Computed values

In the lab, ZrB2 (P6/mmm) shows a resistivity of 9.2 μΩ cm (hexagonal). Calculations on AlB2-type ZrB2 [P6/mmm] with r²SCAN yield a bulk resistivity at room temperature of 5.2 μΩ cm.